Simulation summary

Mn at the Ti position in L21 TiCo<sub>2</sub>Al (substitution level 1/8) was studied in r2SCAN meta-GGA, where its substitution energy equals 0.82 eV.
Within DFT-LDA, Co<sub>2</sub>S<sub>25</sub> in #1 (dopants far apart) is found to have a computed gap between filled and empty levels of 0.050 eV.